Calculated properties

compound	symmetry	system	method	remark	result
ZrCl<sub>4</sub> adsorbed on the (10-10) face of β-Si<sub>3</sub>N<sub>4</sub> carrying 4.5 × 10¹⁴ cm⁻² NH<sub>2</sub> and 4.5 × 10¹⁴ cm⁻² NH	-	coverage 0.76 × 10¹⁴ cm⁻², molecular state	r2SCAN+rVV10	-	distortion energy of the surface on adsorption 1.21 eV; adsorbate distortion energy 1.61 eV; interaction energy (E<sub>int</sub>) of the distorted fragments, adsorbate and surface -4.90 eV; dispersion component of the adsorption energy from the nonlocal correlation functional -0.47 eV; adsorption ΔZPE 0.02 eV; ω<sub>max</sub> of the adsorbate (harmonic) 374 cm^-1
Ru(0001) (clean)	-	band of the symmetric Ru-F stretch of F bonded to three Ru (one mode per cell) at the reacting site before the step WF5* → WF4* + F* (earlier: WF6 dissociates at its bond to F), 1.0 nm² supercell	rev-vdW-DF2	such values missed their lab check in r2SCAN+rVV10	harmonic frequency ω 376 cm^-1
α-cristobalite SiO<sub>2</sub>(101) slab bearing 4.9 single silanols (≡Si-OH) per square nanometer of surface	-	band of the bend of OH bonded to Hf and Si (one mode per cell) at the reacting site after the step O-HfCl3* + tBuOH → O-HfCl2(OtBu)* + HCl (earlier: HfCl4 binds at O-H and loses Cl as HCl), 1.6 nm² supercell	r2SCAN+rVV10	not checked against measurements; the product may have lower forms	out-of-plane IR intensity per cell 280 km/mol
bixbyite Y<sub>2</sub>O<sub>3</sub>	-	Hf<sub>Y</sub>–Hf<sub>Y</sub> complex, charge -1, spin 1/2, on the Y site with 6 O at a mean 2.28 Å and the Y site with 6 O at a mean 2.28 Å, about C1 symmetry, nucleus: O with 4 Y at 2.23 to 2.27 Å, 4.42 Å from the atom with the most spin	r2SCAN on HSE06 geometries	-	eQV_zz/h at the ¹⁷O nucleus -0.96 MHz; ∫(ρ↑ − ρ↓) dV over the atom's Voronoi cell 0.061 electrons
perovskite CaTiO<sub>3</sub>:Bi,Li (1 Bi_Ca + 1 Li_Ca per 8 f.u.)	-	lowest in energy of the configurations tested, no applied stress, space group Pm, referred to pseudocubic axes a ≤ b ≤ c	PBEsol on r2SCAN+rVV10 geometries	not checked against measurements	avg. Li Born effective charge (BEC, aa component) 1.14 e; mean Born effective charge Z*<sub>bb</sub> of Li 1.31 e; average dynamical effective charge of lithium in the c direction 1.12 e; avg. Ti Born effective charge (BEC, aa component) 6.74 e; mean Born effective charge Z*<sub>bb</sub> of Ti 6.64 e; average dynamical effective charge of titanium in the c direction 6.24 e
gaseous ReH	-	name: rhenium monohydride	binary-encounter-Bethe (BEB) theory on G0W0 levels//ωB97X-D3(BJ)	not checked against measurements	peak total electron-impact ionisation cross-section 7.81 Å²; electron energy at the ionization cross section maximum 56 eV
alpha-As<sub>2</sub>Te<sub>3</sub>	-	point defect Nb<sub>As</sub>, Wyckoff letter i, multiplicity 4, bonded to 6 Te, mean bond length 2.87 Å	r2SCAN+rVV10 with HSE06 band edges	a charge may not be stable; a further charge may be stable; this method missed its lab check	lower end of the stable charge-state range -2 e
aqueous HCl attack on the In-O bond joining In(OH)<sub>2</sub>(H<sub>2</sub>O) and OGa(OH)<sub>2</sub>(H<sub>2</sub>O) in a cluster model of an In/Ga/Zn/Sn oxide like IGZO or ITO	-	1 M pre-complexed etchant, +3 explicit H2O, new metal-ligand bond forms first	PBE0-D3(BJ)/SMD//B3LYP-D4	this method missed its lab check; includes the metal's uptake of water; the metal may hold too few waters; forms with a further bridge, which can be much lower, were left out	Gibbs free energy of the first transition state (In-Cl bond formation) relative to the separated reactants at 25 °C -54.9 kJ/mol; Gibbs energy ΔG of the post-reactive complex relative to the reactants at infinite separation (25 °C) -82.2 kJ/mol
Ga at the coincidence interface of Ru(0001) with O-terminated α-quartz SiO2(0001)	-	most stable site, one solute atom per 0.82 nm², matched at 13:4 surface cells, rotated by 13.9°, SiO2 strained by -0.9% and -0.9%	r2SCAN meta-GGA	an idealized interface, with no sites tried inside the SiO2	shortest Ga-O distance from the solute 1.83 Å; shortest Ga-Ru distance from the solute 2.50 Å; Bader charge of solute Ga 1.41 e; volume of the Voronoi polyhedron around the Ga solute 11.3 Å3
a single Mg adatom on Mo(211)	-	-	RPBE	the same calculation in r2SCAN+rVV10 missed its lab check on barriers	adatom migration barrier for hopping in the most favorable direction 0.210 eV; hopping diffusion barrier E<sub>hop</sub> along the next-easiest direction after the easiest 1.031 eV
CH<sub>3</sub>CHCH<sub>2</sub>* → CH<sub>3</sub>CCH<sub>2</sub>* + H* step on the (101) face of Al/Cu-terminated θ-CuAl<sub>2</sub>	-	-	harmonic transition-state theory on RPBE//rev-vdW-DF2	the reactant is unbound in this method, so this means little	log₁₀ of the forward rate constant k<sub>f</sub> (s⁻¹) at 200 °C 0.9; log₁₀ of the forward rate constant k<sub>f</sub> (s⁻¹) at 300 °C 3.0; log₁₀ of the forward rate constant k<sub>f</sub> (s⁻¹) at 400 °C 4.5
monoclinic ZrO<sub>2</sub>	P2<sub>1</sub>/c	point defect Ni<sub>Zr</sub>, charge +1, spin 1/2, about C1 symmetry, nucleus: Zr with 7 O at 2.04 to 2.42 Å, 2.42 Å from the atom with the most spin	HSE06 hybrid DFT	hardly checked against measurements for such a metal; a lower, rearranged state exists; the isotropic part lacks core polarization	Zr-91 spin-dipolar hyperfine constant A<sub>dip</sub> (A∥ = A<sub>iso</sub> + 2A_dip) 0.28 MHz
an N vacancy near the interface of Al2SiO5 on GaN(0001)	-	3.5 Å into the GaN from interface 2, the N face, (000-1), of GaN against Al2SiO5, at a site bonded to 4 Ga	r2SCAN meta-GGA	one site in one model; not converged with the cell's size; an unsure charge correction; the same calculation in HSE06 missed its lab check	defect transition level (+3/+1) above E<sub>V</sub> of GaN 0.75 eV
short-circuited metal-insulator-metal stack (metal: Mo(110), insulator: wurtzite Al<sub>0.67</sub>Sc<sub>0.33</sub>N(0001))	-	8 cation planes thick, ordered alloy with zigzag chains of the rarer cation, bcc Mo strained to fit the film, abrupt single-domain model, with 1/3 N removed and 1/3 O added for each outermost cation at its top interface, polarized toward the top interface	r2SCAN+rVV10	not checked against measurements	zero-field OOP polarization of the mid-film geometry (layered-hexagonal ref.) 105.8 μC/cm²; mid-film electric displacement 105.3 μC/cm²; mid-film strain along the film normal, referenced to bulk with identical in-plane lattice constants 0.0 %; mean cation–anion relative polar displacement along the plane normal in the bulk 0.50 Å
Br_S-doped HfS<sub>2</sub> (P-3m1) at 1.04% site fraction, 3.1×10²⁰ Br/cm³	-	bulk layered compound, periodic impurities in the neutral charge state, lattice vectors from r2SCAN+rVV10 before doping, SOC off	TASK on r2SCAN+rVV10 geometries	the same calculation in HSE06 missed its lab check	free-carrier optical mass for light polarised along c (rigid-band host, equal electron concentration) 2.86 m_e; optical effective mass perpendicular to the c axis (undoped host, rigid bands, same electron concentration) 0.492 m_e
Ir(111) (clean surface)	-	Ti atom (bonded to 4 O) of intact adsorbed Ti(OiPr)4, areal coverage of 0.63 per square nanometer	r2SCAN+rVV10	-	Ti-O bond length (min) 1.79 Å; largest bonded Ti–O distance 1.87 Å; vertical position with respect to the top non-H surface atom prior to adsorption 2.6 Å
Mo_Al substitutional defect at the coincidence-site interface of Al<sub>3</sub>Sc(111) and N-terminated WC-structured TaN(0001)	-	on the most open Al position, 1 solute per 0.87 nm², 1:4 surface-cell ratio, 0° in-plane rotation, TaN under -1.6% and -1.6% strain	r2SCAN meta-GGA	not checked against measurements; an idealized interface, with no sites tried inside the TaN; a lower, rearranged form isn't counted	segregation energy from substitutional solution in the Al<sub>3</sub>Sc bulk (negative when the solute is bound) -0.22 eV
post-reaction complex for the gas-phase ligand metathesis YCl<sub>3</sub> + AlI<sub>3</sub> → YCl<sub>2</sub>I + AlClI<sub>2</sub>	-	total electron spin 0	PW6B95-D3(BJ)//ωB97X-D3(BJ)	not checked against measurements	ΔH(298 K) relative to separated reactants -172.5 kJ/mol
Al(111) (clean surface)	-	surface Al atom (bonded to 9 Al, and to Si of the adsorbate; 0.1 Å above the adsorbate-free surface's top heavy atom) beside intact adsorbed Si2Cl6, areal coverage of 0.91 per square nanometer	r2SCAN ΔSCF on r2SCAN+rVV10 geometries	its lab check passed, but had no case like this; partly dissociated, with a bond stretched by over 18%; at best metastable, as a reacted form is lower	Al 2p3/2 binding energy (referenced to the Fermi level, calibrated to one measured line) 72.53 eV; XPS chemical shift of Al 2p3/2 from the substrate component -0.12 eV; initial-state component of the Al 2p3/2 binding energy shift with respect to the substrate line -0.15 eV; core-hole screening contribution to the Al 2p3/2 BE shift relative to the substrate signal 0.03 eV
acid hydrolysis of the Si–N bond in the silicon nitride cluster model Si(NH<sub>2</sub>)<sub>2</sub>(OH)-NHSiH<sub>3</sub> by H<sub>3</sub>O⁺ in aqueous solution	-	1 M etchant, 4 more waters treated explicitly, associative channel	PBE0-D3(BJ)/SMD//B3LYP-D4	this method missed its lab check; the change with temperature is unreliable; probably overstates the barrier, as another protonated group would leave first; ωB97M-V's Si-N barriers are far below those from measured etch rates	log10 of the per-bond transition state theory rate in s⁻¹ at 80 °C in 1 M etchant 3.9; log10 of the per-bond transition state theory rate in s⁻¹ at 160 °C in 1 M etchant 5.3
monoclinic HfO2	P21/c	Nb on Hf's site next to Sn on Hf's site, charge +1, atom: O with 1 Sn at 2.07 Å, 1 Nb at 2.08 Å and 1 Hf at 2.10 Å, 2.1 Å from the defect	r2SCAN meta-GGA	-	net Bader charge on O in the ground state -1.25 e; Δq<sub>Bader</sub>(O) relative to the pristine bulk 0.04 e
reaction ZrCpCl3* + Al* → ZrCpCl2* + AlCl* on Al-terminated D023-ZrAl3(110)	-	-	r2SCAN+rVV10//rev-vdW-DF2	this method puts whole depositions too far uphill	reaction energy E<sub>rxn</sub>, non-interacting separate adsorbates -0.23 eV
aqueous GeH(GeH<sub>3</sub>)<sub>2</sub>-H + NH<sub>2</sub>O⁻ reaction (Ge–H scission in a cluster model of Ge)	-	1 M etchant, 3 more waters treated explicitly, associative channel	ωB97M-V/SMD//B3LYP-D4	this method missed its lab check	electronic energy change on forming the reactant complex from the isolated reactants -25.9 kJ/mol; E<sub>el</sub>(adduct intermediate) − E<sub>el</sub>(separated reactants) 20.6 kJ/mol; electronic energy of the second transition state relative to the separated reactants (Ge-H breaks and 2 H transfers) 77.3 kJ/mol; electronic energy of the exit-channel complex relative to the separated-reactant asymptote -8.7 kJ/mol
gaseous Ni(Me-amd)2	-	name: bis(N,N'-dimethylacetamidinato)nickel	PBE0-D3(BJ)//ωB97X-D3(BJ)	-	electronic energy of the triplet state with respect to the singlet state 0.21 eV